Computed values

- atomic H adsorbed on fluorinated anatase TiO2(001), with 4.7 terminal F per nm², coverage of 0.78 × 10¹⁴ cm⁻²: HSE06-D3//r2SCAN+rVV10 (remark: not checked against measurements; the program warned about an electronic state; a self-trapped state could be lower; the gap nearly closes, so it's sensitive to the cell and method; distant slab atoms move, so it may depend on the cell's size; the real surface's reconstruction is left out) adsorption energy (negative if bound) -1.69 eV, adsorption energy using one-half the total energy of free H2 as the zero 0.58 eV
- bromellite (beryllium oxide), B(Be), q = -1, B relaxed off-site, no electron–phonon scattering, defect density 1e20 cm⁻³, isotropic average: HSE06 (partly with r2SCAN force constants) + T-matrix and Boltzmann transport (remark: the same calculation in r2SCAN missed its lab check on dopants that give free carriers) LTC at 300 K with the defect modelled solely by its mass difference ΔM 378 W/(m K)
- appearance of I⁺ from gaseous MoOI2 under electron impact (co-products: MoOI + 2 e⁻): ωB97M-V//ωB97X-D3(BJ) (remark: not checked against measurements; includes a large, rough spin-orbit shift) 0 K thermochemical limit for the reaction 13.34 eV
- the transition state of the gas-phase reaction MoOCl4 + Si(OH)(OSiH3)3 → MoO(OH)Cl3 + SiCl(OSiH3)3, singlet path; second reactant: a molecular model of a lone silanol; surface modeled: silica: ωB97X-D3(BJ) Si···Cl separation in the nascent bond 2.30 Å, Mayer bond order of the forming Si-Cl bond 0.65